{"compound": "glassy InGaZnO4", "system": "Ga atom (bonded to 4 O; 3.35 Å from the defect) at an O vacancy holding one H (charge -1; as H on metal; the missing O was bonded to 1 Ga and 3 Zn; nearest metals Zn at 1.8 Å, Zn at 1.9 Å, Zn at 2.0 Å, Ga at 3.0 Å and In at 3.3 Å)", "method": "r²SCAN", "remark": "not checked against measurements; a learned potential made the glass; it may ionize in a larger cell; metals trap two of the electrons, and in HSE06 such forms are almost never as stable as charge +1; without the cell's charged background, about 0.2 eV higher per unit of positive charge; with the core hole its sign may differ", "Ga 1s XPS binding energy shift (initial-state approximation) referenced to the mean of all Ga sites in the defect-free film [eV]": -0.22, "initial-state ΔBE(Ga 1s) vs. the same atom without the defect [eV]": -0.13}